Calculations on a substitutional In dopant in Si-I (charge 0, spin 1/2, about Cs symmetry, nucleus: Si with 3 Si at 2.33 to 2.35 Å and 1 In at 2.53 Å, 4.13 Å from the atom with the most spin, mean of 2 alike) with r²SCAN on HSE06 geometries (remark: the cell is far too small for this state) yield a net spin on the atom (in its Voronoi cell) of 0.021 electrons. Calculations on P on Si's site next to interstitial N in 4H-SiC in P63mc (4H polytype, charge +1, spin 1/2, on the quasi-cubic site of Si, about C1 symmetry, nucleus: Si with 1 N at 1.72 Å and 3 C at 1.84 to 1.91 Å, 2.53 Å from the atom with the most spin, mean of 2 alike) with DD-PBE0 on HSE06 geometries yield a net spin on the atom (in its Voronoi cell) of 0.024 electrons.